First-principles data

We ran PBEsol on rescaled r2SCAN geometries on the Cl-O pair (Cl on Cu's site and interstitial O) in copper (Cu) [Fm-3m, cubic] (108-site supercell, 3.02 Å apart, sharing no host neighbours, O beside 6 Cu) (remark: not checked against measurements) and found that its binding energy (positive for attraction) is 0.380 eV.